PtV2Se6 (C2/m, No. 12) was studied in r2SCAN+D3(BJ), where its average interlayer spacing equals 5.720 angstrom.

KSnFBr2 (P21/m) was studied in HSE06+D3, where its average interlayer spacing equals 8.321 angstrom.

Within HSE06+D3, Hf3S2Se3Te (Cm) is found to have an average interlayer spacing of 6.435 angstrom.

Hf2ZrS4Se2 (Cm, No. 8) was studied in HSE06+D3, where its average interlayer spacing equals 6.148 angstrom.

Sn4GeS5Se5 (Cm, No. 8) was studied in HSE06+D3, where its average interlayer spacing equals 6.199 angstrom.

Within r2SCAN+D3(BJ), PtTa2Se6 (C2/m) is found to have an average interlayer spacing of 6.199 angstrom.

TiCo2Se3 (P21/m, No. 11) was studied in r2SCAN+rVV10, where its average interlayer spacing equals 6.288 angstrom.

Within r2SCAN+rVV10, HfZrPtSe6 (Cm, No. 8) is found to have an average interlayer spacing of 6.178 angstrom.

PdBr3 (C2/m, No. 12) was studied in r2SCAN+D3(BJ), where its average interlayer spacing equals 5.793 angstrom.

ordered In0.75Ga0.25Se (Pm, No. 6) was studied in r2SCAN+D3(BJ), where its average interlayer spacing equals 8.320 angstrom.

Within r2SCAN+D3(BJ), Ta2Mo3S5Se5 (Cm) is found to have an average interlayer spacing of 6.234 angstrom.

Within HSE06+D3, HfPt2S2Se4 (C2/m, No. 12) is found to have an average interlayer spacing of 5.944 angstrom.

Within HSE06+D3, InSbSe (Pm, No. 6) is found to have an average interlayer spacing of 7.329 angstrom.

Within HSE06+D3, ZrSSe (P2/m, No. 10) is found to have an average interlayer spacing of 6.184 angstrom.

Within r2SCAN+D3(BJ), W5S7Se3 (Cm) is found to have an average interlayer spacing of 6.334 angstrom.

Within r2SCAN+D3(BJ), NbW4S5Se5 (Cm) is found to have an average interlayer spacing of 6.290 angstrom.

SnSbTe3 (P21/m) was studied in r2SCAN+rVV10, where its average interlayer spacing equals 10.42 angstrom.

Within r2SCAN+D3(BJ), In2Ga4Te3S3 (Cm) is found to have an average interlayer spacing of 7.268 angstrom.

Within HSE06+D3, ZrBrCl (P21/m, No. 11) is found to have an average interlayer spacing of 6.808 angstrom.

TaTe3 (P21/m, No. 11) was studied in r2SCAN+D3(BJ), where its average interlayer spacing equals 8.882 angstrom.

AlB3N2P2 (Cm, No. 8) was studied in HSE06+D3, where its average interlayer spacing equals 6.296 angstrom.

KOsOCl4 (C2/m, No. 12) was studied in r2SCAN+D3(BJ), where its average interlayer spacing equals 5.789 angstrom.

Within HSE06+D3, Sb2SeTe2 (P21/m, No. 11) is found to have an average interlayer spacing of 10.15 angstrom.

Hf2TiS2Se4 (C2/m) was studied in HSE06+D3, where its average interlayer spacing equals 6.181 angstrom.

TiNiSnS3 (P21/m, No. 11) was studied in r2SCAN+rVV10, where its average interlayer spacing equals 6.668 angstrom.

Within r2SCAN+D3(BJ), In2Sb4Se4Te5 (Cm, No. 8) is found to have an average interlayer spacing of 9.949 angstrom.

Within HSE06+D3, Hf4ZrS8Te2 (C2/m) is found to have an average interlayer spacing of 6.435 angstrom.

Within r2SCAN+D3(BJ), Zr4TaS10 (C2/m, No. 12) is found to have an average interlayer spacing of 5.854 angstrom.

Within HSE06+D3, Zr2Sn2S7Se (Pm, No. 6) is found to have an average interlayer spacing of 6.098 angstrom.

GeSeTe (C2/m, No. 12) was studied in r2SCAN+D3(BJ), where its average interlayer spacing equals 7.218 angstrom.

BiSb3S2Te4 (Pm) was studied in HSE06+D3, where its average interlayer spacing equals 10.08 angstrom.

Within HSE06+D3, Hf2TiS4Se2 (C2/m, No. 12) is found to have an average interlayer spacing of 6.093 angstrom.